Calculated properties

Compound	Space group	Theory	Theoretical band gap [eV]
Zr3Pt3GeSi2	Imm2, no. 44	GW (G0W0 from r²SCAN)	1.75
FePtRhGe	F-43m, no. 216	r2SCAN meta-GGA	0.00